Calculated properties

formula & symmetry & system & theory & remark & result \\
\hline
clean (0001) surface of ruthenium & - & reaction [C6H17N2Si]* + MoO2Cl2 → Cl* + [C6H17N2Si]MoO2Cl* at a full inhibitor layer of bis(dimethylamino)dimethylsilane (bound by SiMe2(NMe2)2 → SiC6H17N2* + ½ H2; 1.9 per nm²), 1.57 nm² cell, gas at 10 Pa & transition-state theory on optB88-vdW//r²SCAN+rVV10 & not checked against measurements; from a constrained structure, not a true saddle; the adsorbed precursor is ionized, so this holds only at about one per cell; the product can fall back, so it assumes a further step that takes 1 s; with estimated vibrations & log10 of the net rate per site in s⁻¹, ignoring competing reactions (250 °C) -5.9; log10 of the net rate per site in s⁻¹, ignoring competing reactions (400 °C) -7.6; log10 of the net rate per site in s⁻¹, ignoring competing reactions (550 °C) -8.7 \\
H$_2$SO$_4$-facilitated splitting of the Si–N linkage of Si(NHSiH$_3$)$_2$(OH)-NHSiH$_3$ (a molecular model of silicon nitride) by water in aqueous media & - & 3 further explicit waters, etchant at 1 mol/L, its parts already together, associative path & r²SCAN-D4/SMD//B3LYP-D4 & this method missed its lab check; ωB97M-V's Si-N barriers are far below those from measured etch rates & Gibbs energy barrier at 25 °C (largest rise from the reactants or any minimum reached first) 37.1 kJ/mol; log10 of the Eyring rate per bond in s⁻¹ (25 °C, 1 mol/L of preassociated etchant) 6.3 \\
gaseous trimethylaluminium dimer (Al2Me6) & - & C atom (bonded to 3 H and 2 Al; one of 2 alike), isolated molecule & r²SCAN+rVV10 & - & shortest bond length C-H 1.09 Å; longest bond length C-H 1.10 Å; bond length C-Al 2.13 Å \\
HF adsorption on AlN(0001) covered by NH$_2$ on 0.75 and NH$_3$ on 0.25 of the top Al atoms & - & coverage 1.00 per nm², reacted: split into F (on Al) and H (on N), 1 F-H bond opened & r²SCAN+rVV10 & not checked against measurements; the slab has an unscreened polarization field; other products may be lower & reactive adsorption energy from the gas (negative if exothermic) -1.66 eV \\
the gas-phase dissociative ionization e⁻ + Ir(acac)(C4H6) → Ir(C4H6)⁺ + acac + 2 e⁻ & - & acac: acetylacetonato, ligand: butadiene & PBE0-D3(BJ)//ωB97X-D3(BJ) & not checked against measurements & thermochemical threshold energy at 0 K 11.39 eV \\
wurtzite AlN containing 33.3 at.% gadolinium relative to total cations & - & (0001) film at -3% biaxial strain, one quasi-random Al32Gd16N48 cell & r²SCAN+rVV10 & this method missed its lab check & electromechanical coupling kt² 3.1 % \\
interstitial H in amorphous In-Ga-O with an In/Ga atomic ratio of 2/1 & - & 180-atom sample no. 1 & HISS + transition-state theory with r²SCAN prefactors & a learned potential made the glass; the activation energy is too high, to judge by measurements & activation energy of the defect's diffusivity (charge +1, 100 to 400 °C) 1.26 eV; log10 of the diffusivity's Arrhenius prefactor in cm²/s (charge +1, 100 to 400 °C) -1.4 \\
the (100) twin boundary in β-Ga2O3 & - & - & r²SCAN & not checked against measurements & work of separation 1.34 J/m² \\
the gas-phase dissociative ionization e⁻ + SiCl2(PMe3) → SiCl2 + PMe3⁺ + 2 e⁻ & - & - & r²SCAN-D4//ωB97X-D3(BJ) & not checked against measurements & thermochemical threshold energy at 0 K 8.74 eV \\
4H-SiC & - & Ni dopant on a Si site, 4H polytype, charge 0, spin 1, on the hexagonal site of Si, about Cs symmetry, nucleus: Si with 4 C at 1.87 to 1.89 Å, 3.11 Å from the atom with the most spin, mean of 2 alike & DD-PBE0 on HSE06 geometries & the isotropic part lacks core polarization & isotropic ²⁹Si hyperfine coupling a -7.41 MHz; axial ²⁹Si hyperfine coupling b (A∥ = a + 2b) -0.81 MHz \\
amorphous Ga-Zn mixed oxide with a molar Ga-to-Zn ratio of 1:2 & - & O atom (bonded to 1 Ga and 3 Zn; 2.73 Å from the defect) at interstitial H (charge +1; as a hydroxyl; nearest metals Ga at 2.4 Å, Zn at 2.4 Å, Zn at 2.4 Å, Zn at 2.7 Å and Zn at 2.9 Å) & LAK on r²SCAN geometries & such values missed their lab check; a learned potential made the glass; includes a lasting rearrangement of the glass & quadrupole coupling C_Q of ¹⁷O 3.39 MHz \\
pristine Cu(111) slab & - & band of the skeletal bend at NH bonded to C and two Cu (mixed with the bend of NH bonded to C and two Cu; one mode per cell) at the reacting site after the step aniline → NHPh* + H* (aniline dissociates at a bond to H), 0.9 nm² cell & GGA-PBEsol & not checked against measurements; the product may have lower forms & infrared intensity (per cell, field normal to the surface) 1.4 km/mol \\
orthorhombic V$_3$CP & Cmcm & r2SCAN structure, axes a < c < b & HSE & - & product ρλ of resistivity and mean free path (constant mean free path, along a) 11.3 ×10⁻¹⁶ Ω m²; product ρλ of resistivity and mean free path (constant mean free path, along b) 25.1 ×10⁻¹⁶ Ω m²; product ρλ of resistivity and mean free path (constant mean free path, along c) 8.86 ×10⁻¹⁶ Ω m²; product ρλ of resistivity and mean free path (constant mean free path, from the conductivity's mean over directions) 12.5 ×10⁻¹⁶ Ω m² \\
[Fe(C$_6$H$_5$O$_2$)(H$_2$O)$_4$]²⁺ in aqueous solution & - & octahedral, sextet, ligand bound by 1 phenolic O and 1 phenolic OH, protonated at coordinated phenolic O; ligand, in any protonation state: catecholate & ωB97M-V/SMD//B3LYP-D4 with no outer waters & a ligand is largely a radical, so the oxidation state is only formal & Wiberg bond order from Fe to the ligand's phenolic O 0.28; Wiberg bond order from Fe to the ligand's phenolic OH 0.12; lowest Wiberg bond order from Fe to water 0.17; highest Wiberg bond order from Fe to water 0.19 \\
Cl⁺ fragment ion production via e⁻ + CFCl$_3$ → CFCl$_2$ + Cl⁺ + 2e⁻ in the gas phase & - & - & r²SCAN-D4//ωB97X-D3(BJ) & - & thermochemical threshold energy at 0 K 16.06 eV \\
interstitial H near the interface of amorphous Al2O3 on amorphous InGa3Zn2O8 & - & 5.5 Å into the amorphous InGa3Zn2O8 from interface 2, bonded to 1 O at charge +1, bonded to 2 Ga at charge -1 & TASK & one site in one model; a metastable level in HSE06; the glass itself may hold the carrier; the same calculation in HSE06 missed its lab check & transition level above valence band of amorphous InGa3Zn2O8 (0/-1) 0.65 eV \\
an isolated pair of neutral S and Br atoms & - & lowest electronic state found, spin-unrestricted & scalar-relativistic r²SCAN & - & expectation value of S² (0.5 Å apart) 8.75; expectation value of S² (0.6 Å apart) 3.76; expectation value of S² (0.7 Å apart) 3.76; expectation value of S² (0.8 Å apart) 3.76; expectation value of S² (0.9 Å apart) 0.76; expectation value of S² (1 Å apart) 0.76 \\
clean (111) surface of platinum & - & reaction SiMe3(NMe2) → C5H14NSi* + H* (by C-H scission; SiMe3(NMe2) = (dimethylamino)trimethylsilane), 1.07 nm² cell & r²SCAN+rVV10 & this method missed its lab check on barriers; its electronic state is in doubt & activation barrier (from the adsorbed state) 0.53 eV; transition-state energy (relative to the separated reactants) -1.02 eV \\
atomic Cl adsorbed on bare diamond(100), with symmetric dimers (2×1) & - & coverage 0.99 per nm² & rev-vdW-DF2//r²SCAN+rVV10 & the same calculation in r2SCAN+rVV10 missed its lab check & adsorption energy (negative if bound) -3.08 eV; adsorption energy (against half a free Cl2 molecule) -1.67 eV \\
aqueous conversion of [In(HO2)3(H2O)3] (octahedral, singlet, ligand bound by 3 O, protonated at O ×3) to [In(HO2)3(H2O)2] (trigonal bipyramidal, singlet, ligand bound by 3 O, protonated at O ×3) & - & balanced by liquid water; ligand, in any protonation state: peroxide & ωB97M-V/SMD//B3LYP-D4 with no outer waters & not checked against measurements & standard Gibbs energy change at 25 °C 6.0 kJ/mol \\
the gas-phase dissociation BH → B + H & - & - & CCSD(T)//ωB97X-D3(BJ) & not checked against measurements & bond dissociation energy at 0 K 3.50 eV \\
ferroelectric orthorhombic HfO$_2$ & - & hafnium–oxygen divacancy, charge -1, spin 1/2, on the O site with 3 Hf at a mean 2.10 Å, about C1 symmetry, nucleus: O with 3 Hf at 2.08 to 2.71 Å and 1 O at 2.22 Å, with the most spin & PBEsol on HSE06 geometries & this charge is never the stable one; the electron may be partly the host's own & isotropic ¹⁷O hyperfine coupling a -24.0 MHz; axial ¹⁷O hyperfine coupling b (A∥ = a + 2b) -86.2 MHz; quadrupole coupling eQVzz/h of ¹⁷O -8.39 MHz; net spin on the atom (in its Voronoi cell) 0.564 electrons \\
N on O's site in amorphous In-Ga-Zn oxide (In:Ga:Zn = 2:2:1) & - & at an O site originally bonded to Ga at 1.82 Å, Ga at 1.86 Å, Zn at 1.95 Å & DD-PBE0 & a learned potential made the glass; not checked against measurements, and a related check on crystals missed; one site in one model & transition level below conduction band (+1/-1) 0.93 eV; transition level above valence band (+1/-1) 2.51 eV \\
bare W(110) & - & reaction Ru(chd)(CO)3 → Ru(chd)(CO)2* + CO* (Ru(chd)(CO)3 = tricarbonyl(1,3-cyclohexadiene)ruthenium), 1.13 nm² cell & rev-vdW-DF2//r²SCAN+rVV10 & r2SCAN+rVV10 missed its lab check on barriers & activation barrier (from the adsorbed state) 0.42 eV; transition-state energy (relative to the separated reactants) -4.62 eV \\
interstitial H near SiO$_2$ on the (0001) and (000-1) faces of 4H-SiC & - & 1.5 Å into the amorphous SiO2 from interface 2, the C face, (000-1), of 4H-SiC against SiO2, bonded to 2 O at charge +1, bonded to 1 O at charge -1, Fermi level at the VBM of 4H-SiC, against H2 molecules & HSE & one site in one model; includes a wider rearrangement of the stack; the H stays a proton, with its electrons on the stack's own atoms; not converged with the cell's size; its depth differs with its charge; not checked against measurements & formation energy (charge -1) 2.46 eV \\
electron-induced dipolar dissociation (DD) of an isolated Ni(O$_2$CH) molecule into Ni⁺ and [O$_2$CH]⁻ & - & - & PBE0-D3(BJ)//ωB97X-D3(BJ) & not checked against measurements & thermochemical threshold energy at 0 K 8.35 eV \\
LiIrGa2 & Fm-3m & averaged over orientations, single crystal with fully diffuse surfaces & r²SCAN + spin-orbit coupling + a Boltzmann size-effect model & not checked against measurements; its bulk resistivity comes from a calculation that missed its lab check & square-wire resistivity at 295 K (5 nm wide) 36.6 μΩ cm; square-wire resistivity at 295 K (10 nm wide) 27.7 μΩ cm; square-wire resistivity at 295 K (20 nm wide) 23.4 μΩ cm; square-wire resistivity at 295 K (50 nm wide) 21.0 μΩ cm \\
CH$_3$CC on the Sc/Si-terminated ScSi(010) surface (c < a < b setting) & - & - & r²SCAN+rVV10//rev-vdW-DF2 & the same calculation in rev-vdW-DF2 missed its lab check & formation energy (against CH4(g) and H2(g)) 3.87 eV \\
GaN constrained to the flat-layered hexagonal structure and containing 6.25% Zn on a cation basis plus compensating V_N on 2.08% of the N sublattice & - & stress-free, one quasi-random Ga45Zn3N47 cell & r²SCAN & not checked against measurements & energy relative to the wurtzite phase 449.8 meV per formula unit \\
product complex of the gas-phase ligand exchange Rh(acac)3 + BH3 → RhH(acac)2 + BH2OC(CH3)(CHC(CH3)(O)) & - & singlet; acac: acetylacetonate & ωB97X-D3(BJ) & - & B-O distance (bond that the reaction forms) 1.53 Å; B-O Mayer bond order (bond that the reaction forms) 1.57 \\
substitutional Ni on Mo sites at the (112)[1$\bar{1}$0] symmetric tilt grain boundary of C11b-MoSi$_2$ & - & substituting on the most compressed Mo site, one solute atom per 0.82 nm² & r²SCAN & not checked against measurements & segregation energy from a substitutional site in bulk MoSi2 (negative if bound) -0.74 eV \\
amorphous indium gallium zinc oxide with an atomic ratio of In:Ga:Zn = 1:3:2 & - & Ga atom (bonded to 4 O at 1.84 to 1.91 Å), defect-free, quenched sample 3 & r²SCAN with semicore states & such values missed their lab check; a learned potential made the glass & quadrupole coupling C_Q of ⁷¹Ga 9.4 MHz \\